Q: What does DFT (PBEsol) give for KRbIn2As2O (space group No. 8)?
A: The volume per atom is 26 Å^3/atom.

Task: estimate the PET-OMAD-S+D3(BJ) (machine-learned potential) result for Mo3S3Se2Te (space group No. 156) ([1-100] axis strained uniaxially by -0.8%).
Answer: volume per atom 18 Å^3/atom